Computed values

optB88-vdW on rev-vdW-DF2 geometries predicts that an ordered monolayer of the sulfonic acid C4H10O3S (R-SO3H → RSO3* + H*, R = butyl, H* on a surface anion) on adsorbate-free β-phase Ga2O3(010) (4.37 molecules/nm², 3 per cell) (remark: not checked against measurements; the uncoated surface has a lower, rebuilt form) has a per-molecule reaction energy ΔE_r (from the uncoated surface and gaseous reactant, ΔE_r < 0 favorable) of -3.23 eV.
optB88-vdW on rev-vdW-DF2 geometries gives an ordered monolayer of the carboxylic acid C7H5F9O2 (R-COOH → RCOO* + ½ H2, R = 1H,1H,2H,2H-perfluorohexyl) on bare Al(111) (3.63 molecules per nm², 1 per cell) (remark: not checked against measurements; a thicker slab binds a little more weakly) a per-molecule reaction energy ΔE_r (from the uncoated surface and gaseous reactant, ΔE_r < 0 favorable) of -2.65 eV.
rev-vdW-DF2 gives an ordered monolayer of the alcohol C18H38O (R-OH → RO* + H*, R = octadecyl, H* on a surface anion) on uncoated rutile-phase SnO2(110) (4.66 molecules/nm², 2 per cell) (remark: not checked against measurements; sensitive to the slab's thickness; protons moved, so the layer isn't quite the equation's product) a per-molecule reaction energy ΔE_r (from the uncoated surface and gaseous reactant, ΔE_r < 0 favorable) of -2.84 eV and a monolayer formation energy per unit area from the uncoated surface and the gas (negative if favourable) of -13.2 eV/nm².
r2SCAN+rVV10 on rev-vdW-DF2 geometries gives an ordered monolayer of the carboxylic acid C12H25NO2 (R-COOH → RCOO* + H*, R = 11-aminoundecyl, H* on a surface anion) on bare (001) surface of the monoclinic polymorph of WO3 (3.69 molecules/nm², 2 per cell) (remark: not checked against measurements; protons moved, so the layer isn't quite the equation's product) a per-molecule reaction energy ΔE_r (from the uncoated surface and gaseous reactant, ΔE_r < 0 favorable) of -2.32 eV.
optB88-vdW on rev-vdW-DF2 geometries gives an ordered monolayer of the phosphonic acid C4H11O3P (R-PO(OH)2 → RPO3H* + ½ H2, R = butyl) on theta-TaN(0001) terminated by Ta (4.48 molecules/nm², 1 per cell) (remark: not checked against measurements; the uncoated surface has a lower, rebuilt form) a per-molecule reaction energy ΔE_r (from the uncoated surface and gaseous reactant, ΔE_r < 0 favorable) of -3.61 eV.
optB88-vdW on rev-vdW-DF2 geometries predicts that an ordered monolayer of the thiol C10H5F17S (R-SH → RS* + H*, R = 1H,1H,2H,2H-perfluorodecyl, H* on a surface anion) on uncoated rutile-phase TiO2(110) (3.49 molecules/nm², 2 per cell) (remark: not checked against measurements; sensitive to the slab's thickness; protons moved, so the layer isn't quite the equation's product) has a per-molecule reaction energy ΔE_r (from the uncoated surface and gaseous reactant, ΔE_r < 0 favorable) of -2.06 eV.
optB88-vdW on rev-vdW-DF2 geometries gives an ordered monolayer of the carboxylic acid C5H10O2 (R-COOH → RCOO* + ½ H2, R = butyl) on unmodified iridium (111) (4.49 molecules/nm², 2 per cell) (remark: not checked against measurements; a thicker slab probably binds a little more strongly) a per-molecule reaction energy ΔE_r (from the uncoated surface and gaseous reactant, ΔE_r < 0 favorable) of -1.23 eV.
BEEF-vdW on rev-vdW-DF2 geometries predicts that an ordered monolayer of the alcohol C10H5F17O (R-OH → RO* + H*, R = 1H,1H,2H,2H-perfluorodecyl, H* on a surface anion) on clean (10-10) facet of AlN (2.59 molecules/nm², 2 per cell) (remark: not checked against measurements) has a per-molecule reaction energy ΔE_r (from the uncoated surface and gaseous reactant, ΔE_r < 0 favorable) of -3.85 eV.
optB88-vdW on rev-vdW-DF2 geometries predicts that an ordered monolayer of the thiol C11H24S (R-SH → RS* + ½ H2, R = undecyl) on unmodified rhodium (111) (5.36 molecules/nm², 1 per cell) (remark: not checked against measurements) has a per-molecule reaction energy ΔE_r (from the uncoated surface and gaseous reactant, ΔE_r < 0 favorable) of -2.98 eV.
optB88-vdW on rev-vdW-DF2 geometries gives an ordered monolayer of the thiol C11H22S (R-SH → RS* + ½ H2, R = undec-10-enyl) on unmodified cobalt (0001) (4.76 molecules/nm², 1 per cell) (remark: not checked against measurements) a per-molecule reaction energy ΔE_r (from the uncoated surface and gaseous reactant, ΔE_r < 0 favorable) of -2.82 eV.
BEEF-vdW on rev-vdW-DF2 geometries predicts that an ordered monolayer of the alcohol C18H38O (R-OH → RO* + ½ H2, R = octadecyl) on unmodified tantalum (110) (4.35 molecules/nm², 1 per cell) (remark: not checked against measurements) has a per-molecule reaction energy ΔE_r (from the uncoated surface and gaseous reactant, ΔE_r < 0 favorable) of -3.19 eV and a surface work function prior to functionalisation of 5.01 eV.
r2SCAN+rVV10 on rev-vdW-DF2 geometries gives an ordered monolayer of the sulfonic acid C18H38O3S (R-SO3H → RSO3* + H*, R = octadecyl, H* on a surface anion) on clean (10-10) facet of GaN (2.43 molecules/nm², 2 per cell) (remark: not checked against measurements) a per-molecule reaction energy ΔE_r (from the uncoated surface and gaseous reactant, ΔE_r < 0 favorable) of -5.46 eV.
BEEF-vdW on rev-vdW-DF2 geometries gives an ordered monolayer of the phosphonic acid C11H26NO3P (R-PO(OH)2 → RPO3H* + ½ H2, R = 11-aminoundecyl) on bare W(110) (3.54 molecules per nm², 1 per cell) (remark: not checked against measurements) a per-molecule reaction energy ΔE_r (from the uncoated surface and gaseous reactant, ΔE_r < 0 favorable) of -2.99 eV and a surface work function prior to functionalisation of 5.05 eV.
rev-vdW-DF2 gives an ordered monolayer of the amine C4H11N (R-NH2 → RNH2*, R = butyl) on unmodified silver (111) (4.63 molecules/nm², 1 per cell) (remark: not checked against measurements) a per-molecule reaction energy ΔE_r (from the uncoated surface and gaseous reactant, ΔE_r < 0 favorable) of -0.70 eV, a monolayer formation energy per unit area from the uncoated surface and the gas (negative if favourable) of -3.2 eV/nm² and a surface work function prior to functionalisation of 4.77 eV.
optB88-vdW on rev-vdW-DF2 geometries gives an ordered monolayer of the carboxylic acid C13H10O2 (R-COOH → RCOO* + ½ H2, R = biphenyl-4-yl) on unmodified platinum (111) (3.75 molecules/nm², 1 per cell) (remark: not checked against measurements) a per-molecule reaction energy ΔE_r (from the uncoated surface and gaseous reactant, ΔE_r < 0 favorable) of -1.09 eV.
optB88-vdW on rev-vdW-DF2 geometries gives an ordered monolayer of the alcohol C18H38O (R-OH → RO* + H*, R = octadecyl, H* on a surface anion) on uncoated rutile-phase GeO2(110) (4.2 molecules/nm², 3 per cell) (remark: not checked against measurements; sensitive to the slab's thickness; protons moved, so the layer isn't quite the equation's product) a per-molecule reaction energy ΔE_r (from the uncoated surface and gaseous reactant, ΔE_r < 0 favorable) of -3.37 eV.
rev-vdW-DF2 gives an ordered monolayer of the phosphonic acid C6H2F5O3P (R-PO(OH)2 → RPO3H* + H*, R = pentafluorophenyl, H* on a surface anion) on bare monoclinic HfO2(-111) (2.29 molecules per nm², 1 per cell) (remark: not checked against measurements; protons moved, so the layer isn't quite the equation's product) a per-molecule reaction energy ΔE_r (from the uncoated surface and gaseous reactant, ΔE_r < 0 favorable) of -3.93 eV and a monolayer formation energy per unit area from the uncoated surface and the gas (negative if favourable) of -9.0 eV/nm².
r2SCAN+rVV10 on rev-vdW-DF2 geometries gives an ordered monolayer of the silanetriol C6H8O3Si (O-H* + R-Si(OH)3 → O-Si(OH)2R* + H2O, R = phenyl) on hydroxylated α-Al2O3(1-102) (terminal OH: 4.1 per nm², bridging OH: 4.1 per nm²) (4.11 molecules/nm², 2 per cell) (remark: not checked against measurements; the silanes aren't cross-linked; protons moved, so the layer isn't quite the equation's product) a per-molecule reaction energy ΔE_r (from the uncoated surface and gaseous reactant, ΔE_r < 0 favorable) of -2.49 eV.
optB88-vdW on rev-vdW-DF2 geometries predicts that an ordered monolayer of the alcohol C18H38O (R-OH → RO* + ½ H2, R = octadecyl) on clean (110) facet of RuAl (3.99 molecules/nm², 1 per cell) (remark: not checked against measurements; r2SCAN+rVV10's magnetism here may be an artefact) has a per-molecule reaction energy ΔE_r (from the uncoated surface and gaseous reactant, ΔE_r < 0 favorable) of -3.20 eV.
BEEF-vdW on rev-vdW-DF2 geometries predicts that an ordered monolayer of the phosphonic acid C18H39O3P (R-PO(OH)2 → RPO3* + H2, R = octadecyl) on clean (110) facet of NiAl (4.33 molecules/nm², 1 per cell) (remark: not checked against measurements) has a per-molecule reaction energy ΔE_r (from the uncoated surface and gaseous reactant, ΔE_r < 0 favorable) of -2.97 eV and a surface work function prior to functionalisation of 4.93 eV.
BEEF-vdW on rev-vdW-DF2 geometries gives an ordered monolayer of the phosphonic acid C8H19O3P (R-PO(OH)2 → RPO3H* + H*, R = octyl, H* on a surface anion) on bare tetragonal SrTiO3(001), SrO-ended (3.3 molecules/nm², 1 per cell) (remark: not checked against measurements) a per-molecule reaction energy ΔE_r (from the uncoated surface and gaseous reactant, ΔE_r < 0 favorable) of -3.23 eV.
BEEF-vdW on rev-vdW-DF2 geometries gives an ordered monolayer of the thiol C10H5F17S (R-SH → RS* + H*, R = 1H,1H,2H,2H-perfluorodecyl, H* on a surface anion) on clean (100) facet of MgO (3.25 molecules/nm², 2 per cell) (remark: not checked against measurements; protons moved, so the layer isn't quite the equation's product) a per-molecule reaction energy ΔE_r (from the uncoated surface and gaseous reactant, ΔE_r < 0 favorable) of -1.16 eV.
BEEF-vdW on rev-vdW-DF2 geometries predicts that an ordered monolayer of the amine C4H11N (R-NH2 → RNH2*, R = butyl) on bare Pd(111) (5.09 molecules per nm², 1 per cell) (remark: not checked against measurements; r2SCAN+rVV10's magnetism here may be an artefact) has a per-molecule reaction energy ΔE_r (from the uncoated surface and gaseous reactant, ΔE_r < 0 favorable) of -0.61 eV and a surface work function prior to functionalisation of 5.48 eV.
rev-vdW-DF2 predicts that an ordered monolayer of the amine C4H11N (R-NH2 → RNH2*, R = butyl) on unmodified titanium (0001) (5.39 molecules/nm², 2 per cell) (remark: not checked against measurements; r2SCAN+rVV10's magnetism here may be an artefact; without spin, though the layer may be magnetic) has a per-molecule reaction energy ΔE_r (from the uncoated surface and gaseous reactant, ΔE_r < 0 favorable) of -1.24 eV and a monolayer formation energy per unit area from the uncoated surface and the gas (negative if favourable) of -6.7 eV/nm².
r2SCAN+rVV10 on rev-vdW-DF2 geometries predicts that an ordered monolayer of the carboxylic acid C7H6O2 (R-COOH → RCOO* + ½ H2, R = phenyl) on clean (100) facet of TiC (4.29 molecules/nm², 2 per cell) (remark: not checked against measurements) has a per-molecule reaction energy ΔE_r (from the uncoated surface and gaseous reactant, ΔE_r < 0 favorable) of -1.44 eV and a surface work function prior to functionalisation of 4.55 eV.
BEEF-vdW on rev-vdW-DF2 geometries gives an ordered monolayer of the thiol C10H5F17S (R-SH → RS* + ½ H2, R = 1H,1H,2H,2H-perfluorodecyl) on unmodified copper (110) (3.72 molecules/nm², 2 per cell) (remark: not checked against measurements; without the metal adatoms that real thiolates bind; a thicker slab binds a little more weakly) a per-molecule reaction energy ΔE_r (from the uncoated surface and gaseous reactant, ΔE_r < 0 favorable) of -2.02 eV.
optB88-vdW on rev-vdW-DF2 geometries predicts that an ordered monolayer of the sulfonic acid C10H5F17O3S (R-SO3H → RSO3* + ½ H2, R = 1H,1H,2H,2H-perfluorodecyl) on bare Mo(110) (2.86 molecules per nm², 1 per cell) (remark: not checked against measurements) has a per-molecule reaction energy ΔE_r (from the uncoated surface and gaseous reactant, ΔE_r < 0 favorable) of -3.67 eV.
BEEF-vdW on rev-vdW-DF2 geometries predicts that an ordered monolayer of the thiol C12H23F3S (R-SH → RS* + ½ H2, R = 12,12,12-trifluorododecyl) on clean (100) facet of TiN (3.74 molecules/nm², 1 per cell) (remark: not checked against measurements) has a per-molecule reaction energy ΔE_r (from the uncoated surface and gaseous reactant, ΔE_r < 0 favorable) of -1.37 eV and a surface work function prior to functionalisation of 3.15 eV.
r2SCAN+rVV10 on rev-vdW-DF2 geometries gives an ordered monolayer of the thiol C8H18S (R-SH → RS* + H*, R = octyl, H* on a surface anion) on bare hex-La2O3(0001) (3.74 molecules/nm², 2 per cell) (remark: not checked against measurements; includes a rearrangement of the surface) a per-molecule reaction energy ΔE_r (from the uncoated surface and gaseous reactant, ΔE_r < 0 favorable) of -2.12 eV.
optB88-vdW on rev-vdW-DF2 geometries gives an ordered monolayer of the carboxylic acid C12H24O2 (R-COOH → RCOO* + ½ H2, R = undecyl) on unmodified nickel (111) (5.5 molecules/nm², 2 per cell) (remark: not checked against measurements) a per-molecule reaction energy ΔE_r (from the uncoated surface and gaseous reactant, ΔE_r < 0 favorable) of -2.18 eV.